formula, system, method, remark, result
"InGaZnO4 (amorphous, quench rate = 3 K/ps)", "O atom (bonded to 1 In and 3 Zn at 1.93 to 2.17 Å), pristine, quenched model 8", r2SCAN, such values missed their lab check; a learned potential made the glass, C_Q(¹⁷O) -1.77 MHz; asymmetry parameter of the nuclear quadrupole interaction 0.18
a-InGaZnO (In:Ga:Zn = 1:2:1), "O atom (bonded to 1 In and 2 Ga; 2.81 Å from the defect) at interstitial H (charge -1; as a hydroxyl; nearest metals Ga at 2.5 Å, Ga at 2.6 Å, Zn at 2.6 Å, In at 2.8 Å and Ga at 2.8 Å)", HSE06 on r²SCAN geometries, "such values missed their lab check; a learned potential made the glass; it may ionize in a larger cell; metals trap two of the electrons, and in HSE06 such forms are almost never as stable as charge +1", C_Q(¹⁷O) 5.59 MHz
a-InGaZnO (In:Ga:Zn = 1:4:1), "O atom (bonded to 4 Ga; 2.53 Å from the defect) at interstitial H (charge -1; as H on metal; nearest metals Ga at 1.6 Å, Ga at 1.7 Å, Ga at 2.9 Å, Ga at 3.1 Å and Ga at 3.2 Å)", r2SCAN, such values missed their lab check; a learned potential made the glass; usually not the lowest form at this charge, C_Q(¹⁷O) 3.78 MHz; asymmetry parameter of the nuclear quadrupole interaction 0.42
In-Ga-O in the amorphous phase (In:Ga at. ratio 1:5), "O atom (bonded to 3 Ga at 1.84 to 1.95 Å) (the higher in coupling of 2 such), pristine, quenched model 2", r²SCAN with semicore states, such values missed their lab check; a learned potential made the glass, C_Q(¹⁷O) 5.00 MHz
a-InGaZnO (In:Ga:Zn = 1:1:4), "O atom (bonded to 1 Ga and 3 Zn; 3.53 Å from the defect) at an O vacancy (charge 0; the missing O was bonded to 4 Zn; nearest metals Zn at 1.7 Å, Zn at 1.8 Å, Zn at 2.0 Å, Zn at 2.1 Å and Zn at 2.8 Å)", HSE06 on r²SCAN geometries, such values missed their lab check; a learned potential made the glass, C_Q(¹⁷O) 1.80 MHz
amorphous In-Ga-Zn oxide (In:Ga:Zn = 1:3:6), "O atom (bonded to 1 Ga and 2 Zn; 1.81 Å from the defect) at an O vacancy holding two H (charge +2; as one H on metal and a hydroxyl; the missing O was bonded to 1 In, 1 Ga and 2 Zn; nearest metals Ga at 1.9 Å, Zn at 2.0 Å, Zn at 2.2 Å, In at 3.1 Å and Ga at 3.5 Å)", r2SCAN, such values missed their lab check; a learned potential made the glass, C_Q(¹⁷O) -4.39 MHz; asymmetry parameter of the nuclear quadrupole interaction 0.38
a-InGaZnO (In:Ga:Zn = 4:2:3), "O atom (bonded to 1 In, 1 Ga and 1 Zn; 2.50 Å from the defect) at an O vacancy holding one H (charge -1; as H on metal; the missing O was bonded to 2 In and 2 Ga; nearest metals In at 1.5 Å, Zn at 1.7 Å, In at 2.3 Å, Ga at 2.8 Å and Ga at 3.7 Å)", HSE06 on r²SCAN geometries, "such values missed their lab check; a learned potential made the glass; metals trap two of the electrons, and in HSE06 such forms are almost never as stable as charge +1", C_Q(¹⁷O) 6.15 MHz
In-Ga-O in the amorphous phase (In:Ga at. ratio 1:2), "O atom (bonded to 2 In and 1 Ga; 2.76 Å from the defect) at an O vacancy holding two H (charge 0; as two H on metals; the missing O was bonded to 1 In and 2 Ga; nearest metals Ga at 1.9 Å, In at 2.4 Å, In at 3.1 Å, Ga at 3.3 Å and Ga at 3.4 Å)", HSE06 on r²SCAN geometries, such values missed their lab check; a learned potential made the glass; includes a lasting rearrangement of the glass, C_Q(¹⁷O) 6.74 MHz
a-InGaZnO (In:Ga:Zn = 5:1:6), "O atom (bonded to 1 Ga and 3 Zn; to 1 Ga and 2 Zn without the defect; 3.95 Å from the defect) at interstitial H (charge -1; as a hydroxyl; nearest metals Zn at 2.4 Å, Zn at 2.5 Å, Zn at 2.5 Å, Ga at 2.7 Å and In at 2.8 Å)", HSE06 on r²SCAN geometries, "such values missed their lab check; a learned potential made the glass; it may ionize in a larger cell; metals trap two of the electrons, and in HSE06 such forms are almost never as stable as charge +1; includes a lasting rearrangement of the glass; the sign means little, as η is near 1", C_Q(¹⁷O) -1.72 MHz
a-InGaZnO (In:Ga:Zn = 2:1:2), "O atom (bonded to 2 In and 1 Zn; 3.50 Å from the defect) at an O vacancy (charge 0; the missing O was bonded to 1 In and 3 Zn; nearest metals Zn at 1.5 Å, Zn at 1.6 Å, In at 2.0 Å, Zn at 3.1 Å and Ga at 3.6 Å)", r2SCAN, "such values missed their lab check; a learned potential made the glass; the sign means little, as η is near 1", C_Q(¹⁷O) -6.00 MHz; asymmetry parameter of the nuclear quadrupole interaction 0.90
a-InGaZnO (In:Ga:Zn = 3:1:1), "O atom (bonded to 3 In and 1 Zn; 3.28 Å from the defect) at interstitial H (charge +1; as a hydroxyl; nearest metals In at 2.5 Å, Zn at 2.6 Å, In at 2.8 Å, In at 2.8 Å and Zn at 2.8 Å)", LAK on r²SCAN geometries, such values missed their lab check; a learned potential made the glass; includes a lasting rearrangement of the glass, C_Q(¹⁷O) 1.66 MHz
a-InGaZnO (In:Ga:Zn = 4:1:1), "O atom (bonded to 3 In; 3.81 Å from the defect) at interstitial H (charge +1; as a hydroxyl; nearest metals In at 2.4 Å, In at 2.8 Å, In at 2.8 Å, In at 2.9 Å and Ga at 3.0 Å)", r2SCAN, such values missed their lab check; a learned potential made the glass, C_Q(¹⁷O) 5.38 MHz; asymmetry parameter of the nuclear quadrupole interaction 0.54
a-InGaZnO (In:Ga:Zn = 3:1:2), "O atom (bonded to 3 In and 1 Zn at 2.10 to 2.49 Å), pristine, quenched model 3", HSE06 on r²SCAN geometries, such values missed their lab check; a learned potential made the glass, C_Q(¹⁷O) 4.00 MHz
a-InGaZnO (In:Ga:Zn = 2:1:1), "O atom (bonded to 2 In and 1 Ga; 3.37 Å from the defect) at an O vacancy holding one H (charge +1; as H on metal; the missing O was bonded to 2 Ga and 1 Zn; nearest metals Ga at 1.8 Å, Zn at 1.9 Å, Ga at 2.6 Å, Ga at 2.7 Å and Ga at 3.7 Å)", LAK on r²SCAN geometries, "such values missed their lab check; a learned potential made the glass; the sign means little, as η is near 1", C_Q(¹⁷O) -4.10 MHz
a-InGaZnO (In:Ga:Zn = 10:1:1), "O atom (bonded to 4 In; 2.97 Å from the defect) at interstitial H (charge -1; as a hydroxyl; nearest metals Zn at 2.5 Å, In at 2.6 Å, In at 2.7 Å, In at 3.4 Å and In at 3.6 Å)", r2SCAN, "such values missed their lab check; a learned potential made the glass; it may ionize in a larger cell; metals trap two of the electrons, and in HSE06 such forms are almost never as stable as charge +1; includes a lasting rearrangement of the glass", C_Q(¹⁷O) -2.39 MHz; asymmetry parameter of the nuclear quadrupole interaction 0.30